## amorphous SiO2 surface with an OH density of 4.1 nm⁻², inhibitor layer of (tert-butyl)(dimethylamino)dimethylsilane (bound by SiMe2(tBu)(NMe2) + H* → SiC6H15* + C2H7N), 1.45 nm² supercell
rev-vdW-DF2//r²SCAN+rVV10 results
remark: r2SCAN+rVV10 missed its lab check on layers' densities and losses; one patch of a glass that a learned potential made; the slab has a lower form
saturated surface coverage, with filling stopped when sites run out or the energy gain per further molecule is more than 0.6 eV below that of the first: 2.1 molecules per nm²

## amorphous Al2O3 surface with an OH density of 7.2 nm⁻², inhibitor layer of benzoic acid (bound by PhCOOH + OH* → C7H5O2* + H2O), 1.11 nm² supercell
optB88-vdW//r²SCAN+rVV10 results
remark: r2SCAN+rVV10 missed its lab check on layers' densities and losses; one patch of a glass that a learned potential made; the slab has a lower form
saturated surface coverage, with filling stopped when sites run out or the energy gain per further molecule is more than 1.0 eV below that of the first: 4.5 molecules per nm²

## clean Cu(111) surface, inhibitor layer of butanoic acid (bound by nPrCOOH → C4H7O2* + ½ H2), 1.48 nm² supercell
optB88-vdW//r²SCAN+rVV10 results
remark: r2SCAN+rVV10 missed its lab check on layers' densities and losses
saturated surface coverage, with filling stopped when sites run out or the energy gain per further molecule is more than 0.6 eV below that of the first: 5.4 molecules per nm²

## amorphous HfO2 surface with an OH density of 6.7 nm⁻², inhibitor layer of benzaldehyde (bound by benzaldehyde → benzaldehyde*), 1.19 nm² supercell
HSE06-D3(BJ)//r²SCAN+rVV10 results
remark: r2SCAN+rVV10 missed its lab check on layers' densities and losses; one more molecule would fit; one patch of a glass that a learned potential made; this layer may not form
saturated surface coverage, with filling stopped when sites run out or the energy gain per further molecule is more than 0.5 eV below that of the first: 0.8 molecules per nm²

## bare Mo(110), inhibitor layer of benzenethiol (bound by PhSH → C6H5* + S* + ½ H2), 1.54 nm² cell
optB88-vdW//r²SCAN+rVV10 results
remark: r2SCAN+rVV10 missed its lab check on layers' densities and losses; the first product reacted further; this form may be reached only by further steps
saturated surface coverage, with filling stopped when sites run out or the energy gain per further molecule is more than 2.0 eV below that of the first: 2.0 molecules per nm²

## clean W(110) surface, inhibitor layer of benzaldehyde (bound by benzaldehyde → C7H5O* + ½ H2), 1.48 nm² supercell
rev-vdW-DF2//r²SCAN+rVV10 results
remark: r2SCAN+rVV10 missed its lab check on layers' densities and losses
saturated surface coverage, with filling stopped when sites run out or the energy gain per further molecule is more than 2.0 eV below that of the first: 2.0 molecules per nm²

## bare TiN(100), inhibitor layer of ethanol (bound by EtOH → C2H5O* + ½ H2), 1.78 nm² cell
optB88-vdW//r²SCAN+rVV10 results
remark: r2SCAN+rVV10 missed its lab check on layers' densities and losses
saturated surface coverage, with filling stopped when sites run out or the energy gain per further molecule is more than 0.9 eV below that of the first: 6.7 molecules per nm²

## clean Ru(0001) surface, inhibitor layer of (diethylamino)trimethylsilane (bound by SiMe3(NEt2) → SiC7H18N* + ½ H2), 1.57 nm² supercell
RPBE//r²SCAN+rVV10 results
remark: r2SCAN+rVV10 missed its lab check on layers' densities and losses
saturated surface coverage, with filling stopped when sites run out or the energy gain per further molecule is more than 1.0 eV below that of the first: 1.9 molecules per nm²

## a-Si3N4 slab terminated by NH2 (4.3 nm⁻²) and NH (4.3 nm⁻²), inhibitor layer of trichloro(propyl)silane (bound by Si(nPr)Cl3 + H* → SiC3H7Cl2* + HCl), 1.16 nm² supercell
ωB97M-V//r²SCAN+rVV10 results
remark: r2SCAN+rVV10 missed its lab check on layers' densities and losses; one patch of a glass that a learned potential made; sensitive to the site; the slab has a lower form
saturated surface coverage, with filling stopped when sites run out or the energy gain per further molecule is more than 0.8 eV below that of the first: 2.6 molecules per nm²